Computed values

With r2SCAN, we obtain for Ba2LuScAu2Te6 [C2/m, monoclinic] (remark: doubtful: the cell and its end members may not have kept one structure) a mixing enthalpy with respect to Cmcm BaScAuTe3 and Cmcm BaLuAuTe3 of -0.100 meV atom⁻¹.